Crystal, Symmetry, System, Theory, Remark, Result
Ta4Ru3Al, No. 123, "(110) surface, 8.5 Å film", PET-OMAD-S (machine-learned potential), -, surface energy 2.34 J/m²
RbCu2Br3, No. 63, "Br-site I (4-fold site), 1 in 12", WC, doubtful: it includes the strain energy of another functional's geometry, substitution energy 0.29 eV
V5Al2C3, R-3m, -, HSE06, -, density of states within about 0.4 eV of the Fermi level 0.372 states/eV per atom
Tl3In3Ga2C6, No. 6, -, PBEsol, -, density of states within about 0.4 eV of the Fermi level 0.156 states/eV per atom
Ba2YbTaO6, No. 139, "neutral missing Ba atom, 30-atom cell", r2SCAN, doubtful, largest spin moment on one atom 1.043 μB
Nb2Ru, No. 139, "(001) surface, 19.1 Å film", LDA, -, density of states within about 0.2 eV of the Fermi level 1.321 states/eV per atom
HfCu4Zn4, No. 139, -, PET-OMat-S (machine-learned potential), doubtful: it relaxed to a cell whose proportions differ from the given one's by over 8%, formation energy -0.08 eV per atom
ordered Ga0.4Al0.6P0.2As0.8, No. 44, "neutral Al-on-As antisite defect (site 2 of 4), 30-atom cell", LDA, -, largest spin moment on one atom 0.022 μB
Ni2Zn2Ge, No. 164, "(10-10) surface, 6.8 Å film", PBEsol, -, surface energy 1.82 J/m²
Co3Zn2Ge2, No. 166, -, MACE-MPA-0 (machine-learned potential), -, lowest optical phonon at the zone centre (negative if imaginary) 95.90 cm⁻¹
ordered GaSe0.5S0.5, -, "Se-site Sb in a sheet, 1 in 8", PET-OMat-S (machine-learned potential), -, substitution energy 1.78 eV
MnIr2Co, No. 119, "(100) surface, 5.5 Å film", PBEsol+DMFT, -, computed band gap 0.00 eV